| crystal | symmetry | functional | remark | formation energy from the elements [eV/atom] |
|---|---|---|---|---|
| AlNNiSc | P4/nmm, No. 129 | BEEF-vdW | doubtful: it includes the strain energy of another functional's geometry | -0.9 |